{"formula": "orthorhombic BaIn2Sb4", "sg": "Pnma", "xc": "HSE06 with spin-orbit coupling where it matters, at 300 K", "density-of-states mass of the electrons in HSE06 [mₑ]": 0.53}
{"formula": "tetragonal In2GeTe", "sg": "I-42d", "case": "carriers: electrons", "xc": "HSE06 with spin-orbit coupling where it matters, at 300 K", "density-of-states mass of the electrons in HSE06 [mₑ]": 0.03}
{"formula": "trigonal Hg5Te4S", "sg": "P3m1", "case": "carriers: electrons", "xc": "HSE06 with spin-orbit coupling where it matters, at 300 K", "density-of-states mass of the electrons in HSE06 [mₑ]": 0.54}
{"formula": "tetragonal Cu2BeSiS4", "sg": "I-42m", "xc": "HSE06 with spin-orbit coupling where it matters, at 300 K", "density-of-states mass of the electrons in HSE06 [mₑ]": 1.21}
{"formula": "tetragonal Ga2SiS", "sg": "I-42d", "xc": "HSE06 with spin-orbit coupling where it matters, at 300 K", "density-of-states mass of the electrons in HSE06 [mₑ]": 0.95}
{"formula": "Ba2InNbO6", "sg": "Fm-3m", "case": "carriers: electrons", "xc": "HSE06 with spin-orbit coupling where it matters, at 300 K", "density-of-states mass of the electrons in HSE06 [mₑ]": 6.22}
{"formula": "orthorhombic Ag2SiTe2Se", "sg": "Cmc21", "xc": "HSE06 with spin-orbit coupling where it matters, at 300 K", "density-of-states mass of the electrons in HSE06 [mₑ]": 0.16}
{"formula": "tetragonal Ag2BeSnS4", "sg": "I-42m", "xc": "HSE06 with spin-orbit coupling where it matters, at 300 K", "density-of-states mass of the electrons in HSE06 [mₑ]": 0.24}
{"formula": "Al2GeSe", "sg": "I-42d", "xc": "HSE06 with spin-orbit coupling where it matters, at 300 K", "density-of-states mass of the electrons in HSE06 [mₑ]": 0.60}
{"formula": "rhombohedral LiSbF6 (lithium hexafluoroantimonate(V))", "sg": "R-3", "xc": "HSE06 with spin-orbit coupling where it matters, at 300 K", "density-of-states mass of the electrons in HSE06 [mₑ]": 1.01}
{"formula": "alpha-manganese(II) molybdate", "sg": "C2/m", "case": "carriers: electrons", "xc": "HSE06 with spin-orbit coupling where it matters, at 300 K", "remark": "without spin-orbit coupling", "density-of-states mass of the electrons in HSE06 [mₑ]": 5.68}
{"formula": "tetragonal Si2BP", "sg": "I-42d", "xc": "HSE06 with spin-orbit coupling where it matters, at 300 K", "density-of-states mass of the electrons in HSE06 [mₑ]": 0.60}